Compound  System  Functional  Remark  Result
initially bare CoSi2(111), ending in a Si-Co-Si trilayer, after adsorbing 24.6 F per nm²  reaction F(g) → F(surface), cell area 1.10 nm²  RPBE//r²SCAN+rVV10  not checked against measurements; a rebuilt layer, which a real surface needn't reach  average ΔE of reaction over the coverage range from zero to the present coverage -4.47 eV
amorphous Al2O3 with 7.2 OH per nm²  Mo(CO)6 adsorbed on a full inhibitor layer of methanethiol (bound by MeSH + OH* → CH3S* + H2O; 4.5 per nm²), 1.11 nm² cell  transition-state theory on optB88-vdW//r²SCAN+rVV10  not checked against measurements; one patch of a glass that a learned potential made; the slab has a lower form; with estimated vibrations  activation energy of non-dissociative desorption at 250 °C (Arrhenius) 0.71 eV; log10 of the rate coefficient for molecular desorption in s⁻¹ at 150 °C 8.0; log10 of the rate coefficient for molecular desorption in s⁻¹ at 250 °C 9.6; log10 of the rate coefficient for molecular desorption in s⁻¹ at 350 °C 10.7
hydroxylated monoclinic ZrO2(-111), with 4.5 bridging OH per nm²  MoO2Cl2 adsorbed, 1.33 nm² cell  transition-state theory on r²SCAN+rVV10  not checked against measurements; includes a rearrangement of the surface  activation energy of non-dissociative desorption at 250 °C (Arrhenius) 2.58 eV; log10(ν_des / s⁻¹) for desorption of the intact molecule at 250 °C 18.0; log10 of the rate coefficient for molecular desorption in s⁻¹ at 150 °C -12.7; log10 of the rate coefficient for molecular desorption in s⁻¹ at 250 °C -6.8; log10 of the rate coefficient for molecular desorption in s⁻¹ at 350 °C -2.9; log10 of the rate coefficient for molecular desorption in s⁻¹ at 450 °C 0.0
Si dangling bond back-bonded to three C atoms near the interface of SiO2 on the polar (0001) and (000-1) faces of 4H-SiC  0.8 Å into the 4H-SiC from interface 1, the Si face, (0001), of 4H-SiC against SiO2, total charge 0, reaction: Si-H + NH3 → Si-NH2 + H2  HISS  one path at one site in one model; the bonds that change differ from those named; more than one step, with one saddle converged; not checked against measurements  ETS − [E(neutral passivated site) + E(NH3, gas)] 2.31 eV